DFT results

Q: What does HSE06 ΔSCF on r2SCAN+rVV10 geometries give for a surface Hf atom (bonded to 5 O, and to Cl of the adsorbate; 0.8 Å below the adsorbate-free surface's top heavy atom) beside the adsorbed product of the step TiCl3* → TiCl2* + Cl* (earlier: TiCl4 dissociates at its bond to Cl) on bare monoclinic HfO2(-111) (coverage 0.76 per nm²) (remark: its lab check passed, but had no case like this; its calibration, in a metal, may not carry over; the product may have lower forms; less sure for a transition metal in a compound)?
A: The Hf 4f7/2 binding energy (referenced to the vacuum level of the adsorbate-free surface, calibrated to one measured line) is 21.60 eV.